Simulation summary

When an O atom (bonded to 2 In and 2 Zn; 2.44 Å from the defect) at interstitial H (charge -1; as H on metal; nearest metals Zn at 1.8 Å, In at 1.9 Å, Zn at 2.7 Å, Ga at 2.7 Å and In at 2.8 Å) in underdense amorphous InGaZnO4 of density 5.24 g/cm³ is calculated with HSE06 on r²SCAN geometries (remark: such values missed their lab check; a learned potential made the glass; usually not the lowest form at this charge; includes a lasting rearrangement of the glass), the nuclear quadrupole coupling constant C_Q of ¹⁷O is -1.23 MHz. When an ordered monolayer of the silanetriol C6H7F9O3Si (O-H* + R-Si(OH)3 → O-Si(OH)2R* + H2O, R = 1H,1H,2H,2H-perfluorohexyl) on α-SiO2(0001) (quartz) bearing 9.7 geminal Si-OH groups per nm² (grafting density 3.25 molecules/nm², 2 per simulation cell) is calculated with BEEF-vdW on rev-vdW-DF2 geometries (remark: not checked against measurements; the silanes aren't cross-linked), the monolayer formation energy per molecule from the uncoated substrate and the vapor (negative values favorable) is -0.61 eV.